Calculated properties

cubic V3Al2C (P4132) was studied in DFT (LDA) (remark: doubtful: it includes the strain energy of another functional's geometry), where its enthalpy of formation equals -0.45 eV/atom.

Within PBEsol+D3(BJ), monoclinic Ga6PAs5 (C2) (remark: doubtful: it includes the strain energy of another functional's geometry) is found to have an enthalpy of formation of -0.27 eV/atom.

CrNi4 (I4/m) was studied in SevenNet-0 (machine-learned potential), where its enthalpy of formation equals -0.07 eV/atom.

Within DFT (r2SCAN), V3Rh7 (C2/m) is found to have an enthalpy of formation of -0.40 eV/atom.

trigonal Rh2Co3Ni (P3m1) was studied in hybrid DFT (HSE06) (remark: doubtful: it includes the strain energy of another functional's geometry), where its enthalpy of formation equals -0.06 eV/atom.

Within DFT (r2SCAN), Ba4InO (I41/a) is found to have an enthalpy of formation of -1.07 eV/atom.

tetragonal AgHg2GaSe4 (I-42m) was studied in DFT (r2SCAN), where its enthalpy of formation equals -0.39 eV/atom.

Within DFT (r2SCAN), hexagonal Nb2Fe3Al (P63/mmc) is found to have an enthalpy of formation of -0.19 eV/atom.